Computed values

melt-quenched amorphous InGaZnO<sub>4</sub> (quench rate 270 K/ps), In atom (bonded to 5 O; 2.72 Å from the defect) at interstitial H (charge -1; as H on metal; nearest metals Zn at 1.6 Å, Zn at 1.8 Å, In at 2.7 Å, Zn at 3.2 Å and Zn at 3.6 Å) | LAK on r²SCAN geometries (remark: such values missed their lab check, which had only other elements; a learned potential made the glass; the structure isn't a minimum in HSE06; usually not the lowest form at this charge) | nuclear quadrupole interaction constant C_Q(¹¹⁵In): 182 MHz